First-principles data

formula & system & method & remark & total intrinsic atomic orbital charge on the outer waters [e] \\
\hline
Ga(C$_{2}$O$_{4}$)$_{3}$³⁻ ion in water solution & octahedral, singlet, ligand bound by 6 carboxyl O; ligand, in any protonation state: oxalate & ωB97M-V/SMD//B3LYP-D4 with 12 explicit outer waters & - & -0.67 \\
Ag(C$_{3}$H$_{2}$O$_{4}$)(OH)²⁻ (aq) & linear, singlet, ligand bound by 1 carboxyl O; ligand, in any protonation state: malonate & ωB97M-V/SMD//B3LYP-D4 with 12 explicit outer waters & - & -0.67 \\
aqueous species Sn(C$_{2}$H$_{9}$N$_{2}$)(OH)(H$_{2}$O)$_{2}$²⁺ & seesaw, singlet, ligand bound by 1 amine N, protonated at amine N; ligand, in any protonation state: ethylenediamine & ωB97M-V/SMD//B3LYP-D4 with 12 explicit outer waters & - & 0.30 \\
aqueous species Fe(C$_{9}$H$_{6}$NO)(H$_{2}$O)$_{4}$²⁺ & octahedral, sextet, ligand bound by 1 phenolic O and 1 ring N; ligand, in any protonation state: 8-hydroxyquinolinate & ωB97M-V/SMD//B3LYP-D4 with 12 explicit outer waters & a ligand is largely a radical, so the oxidation state is only formal & 0.53 \\
[Ba(C$_{6}$H$_{4}$O$_{2}$)(H$_{2}$O)$_{6}$] species in an aqueous medium & dodecahedral, singlet, ligand bound by 2 phenolic O; ligand, in any protonation state: catecholate & ωB97M-V/SMD//B3LYP-D4 with 12 explicit outer waters & - & 0.02 \\
[Zn(C$_{5}$H$_{7}$O$_{2}$)$_{2}$(H$_{2}$O)$_{2}$] species in an aqueous medium & octahedral, singlet, ligand bound by 4 carbonyl O; ligand, in any protonation state: acetylacetonate & ωB97M-V/SMD//B3LYP-D4 with 12 explicit outer waters & - & -0.11 \\
aqueous [Zr(C10H14N2O8)(H2O)2]²⁺ & dodecahedral, singlet, ligand bound by 2 amine N and 4 carboxyl O, protonated at carboxyl O ×2; ligand, in any protonation state: ethylenediaminetetraacetate & ωB97M-V/SMD//B3LYP-D4 with 12 explicit outer waters & a species often fell apart among outer waters & 0.63 \\
aqueous species In(C$_{2}$H$_{3}$N$_{3}$)$_{2}$(OH)(H$_{2}$O)$_{3}$²⁺ & octahedral, singlet, ligand bound by 2 ring N, protonated at ring N ×2; ligand, in any protonation state: 1,2,4-triazole & ωB97M-V/SMD//B3LYP-D4 with 12 explicit outer waters & - & 0.31 \\
[Ba(C$_{4}$H$_{4}$O$_{6}$)(OH)(H$_{2}$O)$_{5}$]⁻ anion in water & dodecahedral, singlet, ligand bound by 2 carboxyl O, protonated at alcohol O ×2; ligand, in any protonation state: L-tartrate & ωB97M-V/SMD//B3LYP-D4 with 12 explicit outer waters & - & -0.30 \\